DFT results

At the r2SCAN ΔSCF on r2SCAN+rVV10 geometries level, a surface Ru atom (bonded to H and 9 Ru; level with the adsorbate-free surface's top heavy atom) beside intact adsorbed W(NtBu)2(NMe2)2 on clean Ru(0001) (adsorbed at an areal density of 0.63/nm²) (remark: its lab check passed, but had no case like this; partly dissociated, with a bond stretched by over 18%; at best metastable, as a reacted form is lower) shows a Ru 3d5/2 binding energy (referenced to the Fermi level, calibrated to one measured line) of 279.64 eV, a ΔEB(Ru 3d5/2) relative to the substrate line of -0.36 eV, an initial-state contribution to the Ru 3d5/2 core-level shift relative to the substrate peak of -0.29 eV and a Ru 3d5/2 final-state shift vs. the substrate line of -0.07 eV.